Calculated properties

crystal  symmetry  case  functional  result
ThCr2Si2-type BaRh$_{2}$As$_{2}$  -  (001) face  the study of adsorption in HSE06 (starting from r2SCAN's structures)  adsorption energy of H by HSE06 0.53 eV; adsorption energy of CO by HSE06 -0.389 eV; adsorption energy of H less that of CO by HSE06 0.92 eV
rhombohedral Co4 Fe2 Ga1 Si1  R$\bar{3}$m  (11$\bar{2}$0) face  r2SCAN meta-GGA  surface energy 2.37 J/m²
elpasolite Cs$_{2}$NaScF$_{6}$  Fm$\bar{3}$m  -  r2SCAN+rVV10  energy of formation -3.64 eV per atom
MnNi6Al  P4/mmm  -  r2SCAN meta-GGA  density 8.14 g/cm³; energy above competing phases 8 meV/atom; cohesive energy 4.65 eV/atom; states at Fermi level 0.49 per eV per atom